Q: What does HSEsol give for Al4B2N4AsP [Cm]?
A: The calculated band gap is 1.3 eV.